{"formula": "SiH3Me adsorbed on bare Cu(111)", "case": "coverage 1.14 per nm², intact", "xc": "r²SCAN+rVV10", "shortest bond from adsorbate Si to surface Cu [Å]": 2.36, "shortest bond from adsorbate H to surface Cu [Å]": 1.60, "largest Δd(Si-H) on adsorption [Å]": 0.219, "largest Δd(Si-C) on adsorption [Å]": 0.007, "largest Δd(C-H) on adsorption [Å]": 0.002}